With DFT-HSE06, we obtain for HfIrCu [Cmcm] a lowest optical phonon at the zone centre (negative if imaginary) of 83.38 cm⁻¹.
With DFT (LDA), we obtain for MgCdS2 [R-3m] (remark: without LO-TO splitting) a top optical phonon of 397 cm-1.